Computed values

Formula & System & Theory & Remark & ¹¹⁵In nuclear quadrupole coupling constant (C_Q) [MHz] \\
\hline
a-InGaZnO$_{4}$ at a low density of 5.53 g/cm³ & In atom (bonded to 5 O at 2.00 to 2.61 Å), defect-free quenched configuration #3 & HSE06 on r²SCAN geometries & such values missed their lab check, which had only other elements; a learned potential made the glass; the sign means little, as η is near 1 & 392 \\